We ran r²SCAN on orthorhombic Hf3Mn2Ga6 [Pmmn] and found that its computed band gap E_g is 0.00 eV.
We ran GW (G0W0@r2SCAN) on tetragonal Zr3SiO8 [I-42m] and found that its computed band gap E_g is 6.15 eV.
When trigonal EuMgCdAs2 [P3m1] is calculated with HSE, the computed band gap E_g is 0.85 eV.
We ran HSE on monoclinic CsNaBe2F6 [C2/c] and found that its computed band gap E_g is 9.08 eV.
When monoclinic Rb3NaAu2P2 [Pm] is calculated with HSE, the computed band gap E_g is 1.33 eV.
We ran r²SCAN on tetragonal RhPt12Sb3 [P4/mmm] and found that its computed band gap E_g is 0.00 eV.
When trigonal CsLaMo2O8 [P-3m1] is calculated with HSE, the computed band gap E_g is 5.65 eV.
We ran HSE on monoclinic ZnSb [P21/c] and found that its computed band gap E_g is 0.54 eV. In the lab, ZnSb (Pbca) shows a band gap of 0.5 eV (298 K).